Relaxed structures from a DFT study of interstitial Si in SiC (F-43m); 3C polytype

They can include metastable forms, forms that only their symmetry keeps from distorting, and reference structures, such as a clean host or a free molecule. Many lattices were held, and may come from another functional. Learned potentials proposed many of the starting structures, and made any amorphous part.

A supercell with the defect (45 C and 46 Si atoms, charge +2, net moment 2 μB), relaxed in r2SCAN:
91
Lattice="6.535 6.535 -4.3567 -6.535 4.3567 -6.535 -6.535 4.3567 6.535" pbc="T T T"
C -1.115 9.773 -9.784
Si -2.19 10.884 -8.708
C -1.087 7.617 -7.627
C -3.274 9.793 -7.619
C 1.074 9.815 -7.637
Si -4.152 6.536 -6.539
Si -2.153 8.725 -6.539
Si 2.154 8.709 -6.549
Si -4.34 10.911 -6.537
Si 0.002 10.883 -6.514
C -5.475 5.478 -5.481
C -5.424 14.13 -5.469
C -1.087 5.448 -5.448
C -3.231 7.643 -5.426
C 1.081 7.624 -5.446
C -5.419 9.83 -5.428
C -1.085 9.803 -5.442
C -3.261 11.98 -5.441
Si 2.154 6.519 -4.361
Si -0.002 8.714 -4.357
Si -2.174 10.889 -4.356
Si -4.344 13.051 -4.353
Si -6.537 15.048 -4.359
Si -4.336 4.336 -4.336
Si -2.153 6.534 -4.34
Si -4.341 8.722 -4.347
Si -6.531 10.909 -4.345
Si -6.536 6.536 -4.158
C -1.114 3.284 -3.298
C 1.076 5.429 -3.259
C -3.275 5.454 -3.275
C -1.084 7.633 -3.26
C -7.607 9.79 -3.284
C -3.263 9.805 -3.265
C 1.085 9.801 -3.27
C -5.441 11.985 -3.261
C -7.649 5.425 -3.24
C -5.421 7.644 -3.241
C 3.227 7.603 -3.245
Si -2.189 4.36 -2.187
Si 2.202 4.375 -2.202
Si -8.723 6.542 -2.156
Si -4.342 6.535 -2.155
Si 0.003 6.551 -2.19
Si -6.531 8.727 -2.158
Si -2.18 8.718 -2.175
Si 2.153 8.72 -2.164
Si -8.691 10.89 -2.197
Si -4.355 10.886 -2.177
Si -0.011 10.88 -2.198
Si -6.533 13.053 -2.168
C -1.065 1.12 -1.058
C 1.065 3.236 -1.062
C -3.305 3.287 -1.112
C -5.449 5.452 -1.09
C -1.113 5.472 -1.112
C -7.617 7.623 -1.09
C -3.265 7.633 -1.084
C 1.084 7.619 -1.085
C -9.767 9.781 -1.114
C -5.443 9.808 -1.084
C -1.086 9.813 -1.078
C -3.266 11.988 -1.082
Si -2.384 2.177 0.001
Si -0.001 2.179 -0.003
Si -4.38 4.37 0.003
Si 0.003 4.556 -0.002
Si -6.535 6.536 0
Si -2.19 6.554 0.004
Si -8.69 8.7 0.003
Si -4.36 8.716 -0.003
Si -0.009 8.697 -0.01
Si -6.534 10.889 -0.001
Si -2.208 10.868 -0.022
C -1.062 3.235 1.056
C -7.628 5.449 1.086
C -3.256 5.435 1.077
C -9.814 7.635 1.077
C -5.441 7.622 1.086
C -1.091 7.623 1.095
C -3.267 9.809 1.098
Si -2.198 4.377 2.198
Si -8.731 6.528 2.158
Si -4.345 6.534 2.156
Si -6.531 8.719 2.157
Si -2.197 8.696 2.174
C -5.425 5.423 3.236
C -3.26 3.261 3.259
C -3.277 7.609 3.273
Si -6.535 6.534 4.157
Si -4.348 4.35 4.347

A supercell with the defect (45 C and 46 Si atoms, charge +2, net moment 2 μB), relaxed in HSE06:
91
Lattice="6.535 6.535 -4.3567 -6.535 4.3567 -6.535 -6.535 4.3567 6.535" pbc="T T T"
C -1.116 9.772 -9.784
Si -2.191 10.884 -8.708
C -1.087 7.616 -7.627
C -3.275 9.792 -7.618
C 1.073 9.816 -7.638
Si -4.152 6.536 -6.539
Si -2.153 8.725 -6.539
Si 2.154 8.709 -6.55
Si -4.34 10.911 -6.537
Si 0.002 10.883 -6.514
C -5.477 5.48 -5.483
C -5.424 14.13 -5.47
C -1.087 5.448 -5.448
C -3.231 7.643 -5.426
C 1.081 7.624 -5.446
C -5.419 9.831 -5.428
C -1.085 9.803 -5.442
C -3.261 11.98 -5.441
Si 2.153 6.519 -4.36
Si -0.002 8.714 -4.357
Si -2.174 10.89 -4.356
Si -4.344 13.051 -4.353
Si -6.537 15.047 -4.359
Si -4.337 4.337 -4.338
Si -2.153 6.534 -4.34
Si -4.341 8.722 -4.347
Si -6.531 10.909 -4.345
Si -6.537 6.536 -4.157
C -1.115 3.285 -3.299
C 1.075 5.428 -3.258
C -3.276 5.454 -3.276
C -1.085 7.633 -3.26
C -7.607 9.79 -3.285
C -3.262 9.806 -3.265
C 1.085 9.801 -3.27
C -5.441 11.985 -3.26
C -7.65 5.425 -3.24
C -5.421 7.644 -3.241
C 3.226 7.602 -3.245
Si -2.19 4.36 -2.188
Si 2.2 4.373 -2.201
Si -8.723 6.542 -2.156
Si -4.342 6.535 -2.155
Si 0.003 6.551 -2.19
Si -6.531 8.727 -2.158
Si -2.18 8.718 -2.174
Si 2.153 8.72 -2.164
Si -8.69 10.889 -2.197
Si -4.355 10.887 -2.177
Si -0.011 10.88 -2.198
Si -6.533 13.053 -2.168
C -1.062 1.122 -1.056
C 1.061 3.234 -1.06
C -3.305 3.287 -1.112
C -5.449 5.453 -1.09
C -1.113 5.473 -1.113
C -7.616 7.623 -1.09
C -3.265 7.633 -1.083
C 1.084 7.618 -1.085
C -9.766 9.78 -1.115
C -5.442 9.809 -1.084
C -1.085 9.814 -1.077
C -3.265 11.989 -1.081
Si -2.385 2.177 0.001
Si -0.001 2.178 -0.002
Si -4.38 4.37 0.003
Si 0.003 4.556 -0.002
Si -6.534 6.536 0
Si -2.19 6.554 0.004
Si -8.69 8.7 0.002
Si -4.359 8.717 -0.003
Si -0.009 8.697 -0.01
Si -6.534 10.89 -0.001
Si -2.206 10.87 -0.02
C -1.06 3.233 1.054
C -7.628 5.45 1.087
C -3.255 5.434 1.076
C -9.815 7.636 1.077
C -5.44 7.622 1.087
C -1.091 7.623 1.095
C -3.266 9.81 1.099
Si -2.197 4.376 2.196
Si -8.732 6.529 2.158
Si -4.344 6.533 2.156
Si -6.531 8.719 2.157
Si -2.197 8.695 2.175
C -5.425 5.423 3.235
C -3.259 3.261 3.258
C -3.278 7.608 3.274
Si -6.535 6.533 4.155
Si -4.347 4.35 4.346

A supercell with the defect (45 C and 46 Si atoms, charge +2, net moment 2 μB), relaxed in PBEsol:
91
Lattice="6.535 6.535 -4.3567 -6.535 4.3567 -6.535 -6.535 4.3567 6.535" pbc="T T T"
C -1.118 9.77 -9.781
Si -2.192 10.882 -8.707
C -1.088 7.616 -7.626
C -3.276 9.791 -7.617
C 1.073 9.816 -7.638
Si 2.153 8.709 -6.551
Si -4.148 6.535 -6.539
Si -2.152 8.725 -6.539
Si -4.339 10.911 -6.537
Si 0.003 10.883 -6.512
C -5.474 5.476 -5.48
C -5.421 14.128 -5.472
C -1.088 5.449 -5.448
C -3.23 7.646 -5.424
C 1.081 7.624 -5.446
C -5.417 9.832 -5.425
C -1.085 9.803 -5.441
C -3.26 11.979 -5.441
Si 2.152 6.518 -4.361
Si -0.001 8.714 -4.357
Si -2.173 10.89 -4.355
Si -4.344 13.05 -4.353
Si -6.538 15.043 -4.359
Si -4.338 4.337 -4.338
Si -2.152 6.534 -4.34
Si -4.34 8.723 -4.346
Si -6.53 10.91 -4.344
Si -6.536 6.535 -4.153
C -1.117 3.288 -3.301
C 1.074 5.428 -3.258
C -3.277 5.456 -3.276
C -1.085 7.635 -3.259
C -7.606 9.789 -3.285
C -3.262 9.807 -3.264
C 1.085 9.801 -3.271
C -5.44 11.986 -3.259
C -7.652 5.421 -3.238
C -5.419 7.647 -3.239
C 3.225 7.599 -3.243
Si -2.191 4.362 -2.189
Si 2.199 4.372 -2.201
Si -8.722 6.542 -2.155
Si -4.341 6.536 -2.154
Si 0.003 6.551 -2.191
Si -6.531 8.728 -2.157
Si -2.18 8.719 -2.174
Si 2.152 8.72 -2.163
Si -8.689 10.889 -2.198
Si -4.354 10.887 -2.176
Si -0.011 10.88 -2.199
Si -6.533 13.052 -2.167
C -1.065 1.119 -1.059
C 1.064 3.236 -1.063
C -3.307 3.29 -1.115
C -5.45 5.454 -1.09
C -1.115 5.475 -1.115
C -7.615 7.623 -1.091
C -3.265 7.635 -1.083
C 1.084 7.618 -1.084
C -9.765 9.778 -1.117
C -5.442 9.81 -1.083
C -1.085 9.814 -1.077
C -3.265 11.99 -1.082
Si -2.389 2.177 0.001
Si -0.001 2.178 -0.002
Si -4.381 4.37 0.003
Si 0.002 4.56 -0.002
Si -6.534 6.536 0.001
Si -2.19 6.555 0.004
Si -8.689 8.7 0.003
Si -4.358 8.718 -0.002
Si -0.01 8.696 -0.011
Si -6.534 10.89 0
Si -2.206 10.87 -0.02
C -1.063 3.236 1.057
C -3.254 5.434 1.075
C -7.628 5.451 1.086
C -9.816 7.637 1.076
C -5.44 7.622 1.087
C -1.091 7.623 1.096
C -3.266 9.81 1.099
Si -2.196 4.375 2.196
Si -8.733 6.529 2.157
Si -4.343 6.533 2.155
Si -6.531 8.719 2.156
Si -2.199 8.694 2.175
C -5.423 5.42 3.233
C -3.258 3.259 3.258
C -3.279 7.606 3.274
Si -6.535 6.533 4.151
Si -4.346 4.349 4.345

A supercell with the defect (45 C and 46 Si atoms, charge +2, net moment 2 μB), relaxed in RPBE:
91
Lattice="6.535 6.535 -4.3567 -6.535 4.3567 -6.535 -6.535 4.3567 6.535" pbc="T T T"
C -1.118 9.771 -9.781
Si -2.192 10.882 -8.707
C -1.088 7.616 -7.626
C -3.276 9.791 -7.617
C 1.073 9.816 -7.638
Si 2.153 8.709 -6.55
Si -4.149 6.535 -6.539
Si -2.153 8.725 -6.539
Si -4.34 10.911 -6.537
Si 0.003 10.883 -6.513
C -5.472 5.475 -5.478
C -5.421 14.128 -5.472
C -1.088 5.449 -5.448
C -3.23 7.646 -5.424
C 1.081 7.624 -5.446
C -5.417 9.832 -5.425
C -1.085 9.803 -5.441
C -3.26 11.98 -5.441
Si 2.153 6.518 -4.361
Si -0.001 8.714 -4.357
Si -2.174 10.89 -4.356
Si -4.344 13.05 -4.353
Si -6.537 15.044 -4.359
Si -4.338 4.337 -4.337
Si -2.152 6.534 -4.34
Si -4.34 8.723 -4.346
Si -6.531 10.91 -4.344
Si -6.536 6.535 -4.154
C -1.117 3.287 -3.301
C 1.075 5.428 -3.258
C -3.277 5.455 -3.276
C -1.085 7.634 -3.26
C -7.606 9.79 -3.285
C -3.261 9.806 -3.264
C 1.085 9.801 -3.271
C -5.44 11.985 -3.26
C -7.652 5.422 -3.238
C -5.419 7.646 -3.239
C 3.225 7.599 -3.243
Si -2.191 4.361 -2.189
Si 2.2 4.373 -2.201
Si -8.722 6.542 -2.155
Si -4.342 6.535 -2.154
Si 0.003 6.551 -2.191
Si -6.531 8.727 -2.157
Si -2.18 8.719 -2.174
Si 2.152 8.72 -2.164
Si -8.69 10.889 -2.198
Si -4.354 10.887 -2.176
Si -0.012 10.88 -2.199
Si -6.533 13.052 -2.167
C -1.067 1.117 -1.061
C 1.066 3.238 -1.065
C -3.307 3.29 -1.115
C -5.45 5.453 -1.09
C -1.115 5.474 -1.115
C -7.615 7.623 -1.09
C -3.265 7.634 -1.083
C 1.084 7.618 -1.084
C -9.765 9.778 -1.117
C -5.442 9.81 -1.084
C -1.085 9.814 -1.077
C -3.266 11.99 -1.082
Si -2.388 2.177 0.001
Si -0.001 2.178 -0.003
Si -4.381 4.37 0.004
Si 0.002 4.559 -0.002
Si -6.534 6.536 0.001
Si -2.19 6.555 0.004
Si -8.689 8.7 0.003
Si -4.359 8.717 -0.002
Si -0.01 8.696 -0.01
Si -6.534 10.89 0
Si -2.206 10.87 -0.02
C -1.065 3.238 1.058
C -3.254 5.434 1.076
C -7.627 5.451 1.086
C -9.815 7.636 1.076
C -5.44 7.622 1.086
C -1.091 7.623 1.096
C -3.267 9.809 1.099
Si -2.196 4.376 2.196
Si -8.732 6.529 2.157
Si -4.344 6.533 2.155
Si -6.531 8.719 2.156
Si -2.198 8.695 2.174
C -5.423 5.42 3.233
C -3.258 3.259 3.258
C -3.278 7.607 3.274
Si -6.535 6.533 4.152
Si -4.346 4.349 4.345
